r²SCAN predicts that Cs2PdCl2F4 (space group I4/mmm, #139) has a total magnetic moment per atom of 0.00 μB/atom.
GGA-PBE gives HoAl3 (space group R-3m, #166) a modulus of elasticity in shear of 51.6 GPa and a Young's modulus of 126 GPa.
r2SCAN+U predicts that Ag2WTcO6 (space group P21/c, #14) has a formation energy of -1.43 eV per atom.
r²SCAN gives Pb5Br4F6 (space group I4/mmm, #139) a calculated Eg (direct) of 3.19 eV.
r²SCAN predicts that NiVSe2 (space group P2/c, #13) has a largest site-resolved magnetic moment of 2.24 Bohr magnetons and a magnetisation μ0M of 0.00 T.
r2SCAN+rVV10 gives LiH5TeO6 (space group P1, #1) a total magnetic moment per atom of 0.00 μB/atom.
HSE gives RbBaCuC4 (space group R3m, #160) a formation energy of 0.26 eV per atom.
GGA-PBE gives cubic perovskite KMnF3 (space group Pm-3m) a largest site-resolved magnetic moment of 4.13 Bohr magnetons, a magnetisation μ0M of 0.00 T and a FM stabilisation energy against the most favourable competing order of -73 meV per magnetic atom. In experiments on it, the ordered moment is 5 μB (perovskite, for Mn).